DFT results

When cubic FrCsAgInCl₆ (space group F4̄3m) is calculated with HSE06 (remark: doubtful: it includes the strain energy of another functional's geometry), the alloy formation enthalpy from the Fm3̄m parent compounds Fr₂AgInCl₆ and Cs₂AgInCl₆ is 0.130 meV/atom.